* gaseous NbI5: PBE0-D3(BJ) shortest Nb-I distance (centre to ligand) 2.640 Å, longest Nb-I distance (centre to ligand) 2.694 Å, intrinsic atomic orbital charge on the central Nb 0.79 e, Bader charge on the central Nb 1.79 e